{"compound": "Fr3Bi2Cl9", "space_group": "P-3m1", "system": "neutral Bi vacancy, Bi-rich", "method": "r²SCAN+rVV10", "remark": "ends as Cl on Bi's site beside a vacancy of Cl", "formation energy [eV]": 5.80}
{"compound": "tetragonal Ba2HfO4", "space_group": "I4/mmm", "system": "neutral Ba vacancy defect, Ba-rich chemical potentials", "method": "r2SCAN", "formation energy [eV]": 8.53}
{"compound": "farringtonite-type cobalt phosphate", "system": "neutral P vacancy defect, P-rich chemical potentials", "method": "r²SCAN+U", "formation energy [eV]": 11.94}
{"compound": "orthorhombic Ca2MnAlO5", "space_group": "Ima2", "system": "neutral O vacancy defect, Wyckoff position 8c at (0.01, 0.75, 0.24), O-rich limit", "method": "r²SCAN+U", "formation energy [eV]": 3.58}
{"compound": "orthorhombic Ag2GeSe2S", "space_group": "Cmc21", "system": "neutral Ag vacancy defect, Ag-rich chemical potentials", "method": "r²SCAN+rVV10", "formation energy [eV]": 0.47}
{"compound": "tetragonal HfNi2Si2", "space_group": "I4/mmm", "system": "neutral Ni vacancy defect, Ni-rich chemical potentials", "method": "r2SCAN", "formation energy [eV]": 1.28}
{"compound": "Sr6TaO8", "space_group": "Fm-3m", "system": "neutral O vacancy, site 24e at 0.2 0 0, O-rich", "method": "r2SCAN", "formation energy [eV]": 6.55}
{"compound": "sulvanite (Cu3VS4)", "system": "neutral S vacancy defect, S-rich chemical potentials", "method": "r2SCAN", "formation energy [eV]": 3.63}
{"compound": "orthorhombic Ti2GeSi3", "space_group": "C2221", "system": "neutral Ge vacancy defect, Ge-rich chemical potentials", "method": "r2SCAN", "remark": "ends as Si on Ge's site beside a vacancy of Si", "formation energy [eV]": 1.95}
{"compound": "monoclinic CaMoB3", "space_group": "P21/m", "system": "neutral B vacancy defect, in the boron-rich limit, 2e position at fractional coordinates 0.57, 0.25, 0.03", "method": "r2SCAN", "formation energy [eV]": 2.89}
{"compound": "tetragonal zirconium silicon telluride", "space_group": "P4/nmm", "system": "neutral Si vacancy defect, Si-rich chemical potentials", "method": "r²SCAN+rVV10", "formation energy [eV]": 2.35}
{"compound": "stannite-type Cu2FeGeSe4", "system": "neutral Se vacancy defect, Se-rich chemical potentials", "method": "r2SCAN", "formation energy [eV]": 2.47}
{"compound": "Mg4TeSe3", "space_group": "R3m", "system": "neutral Te vacancy, Te-rich", "method": "r²SCAN+rVV10", "formation energy [eV]": 3.20}
{"compound": "monoclinic SrBiCuSe3", "space_group": "P21/m", "system": "neutral Se vacancy defect, in the selenium-rich limit, 2e position at fractional coordinates 0.78, 0.25, 0.49", "method": "r²SCAN+rVV10", "formation energy [eV]": 2.38}
{"compound": "trigonal RhSn4", "space_group": "P3121", "system": "neutral Rh vacancy defect, Rh-rich chemical potentials", "method": "r2SCAN", "formation energy [eV]": 2.63}
{"compound": "tetragonal FeRh4CuIn2", "space_group": "P4/mmm", "system": "neutral Cu vacancy defect, Cu-rich chemical potentials", "method": "r2SCAN", "formation energy [eV]": 1.46}
{"compound": "orthorhombic Cu2HgSiS4", "space_group": "Pmn21", "system": "neutral Hg vacancy defect, Hg-rich chemical potentials", "method": "r2SCAN", "formation energy [eV]": 0.76}
{"compound": "orthorhombic dicobalt carbide", "space_group": "Pnnm", "system": "neutral C vacancy defect, C-rich chemical potentials", "method": "r2SCAN", "formation energy [eV]": 0.41}
{"compound": "SrGa2O4", "space_group": "P21/c", "system": "neutral Sr vacancy, site 4e at 0.46 0.74 0.15, Sr-rich", "method": "r2SCAN", "formation energy [eV]": 10.92}
{"compound": "Cu2HgSiSe4", "space_group": "Pmn21", "system": "neutral Cu vacancy, Cu-rich", "method": "r2SCAN", "formation energy [eV]": 0.08}
{"compound": "quartz-type germanium dioxide", "system": "neutral Ge vacancy defect, Ge-rich chemical potentials", "method": "r2SCAN", "formation energy [eV]": 10.56}
{"compound": "cubic HfTa3C4", "space_group": "Pm-3m", "system": "neutral Hf vacancy defect, Hf-rich chemical potentials", "method": "r2SCAN", "formation energy [eV]": 5.15}
{"compound": "hexagonal SrHg3", "space_group": "P63/mmc", "system": "neutral Hg vacancy defect, Hg-rich chemical potentials", "method": "r2SCAN", "formation energy [eV]": 0.64}
{"compound": "orthorhombic Sr2Au3Ga5", "space_group": "Ibam", "system": "neutral Ga vacancy defect, 4b lattice site, (x, y, z) = (0.5, 0, 0.25), Ga-rich chemical potential limit", "method": "r2SCAN", "formation energy [eV]": 0.93}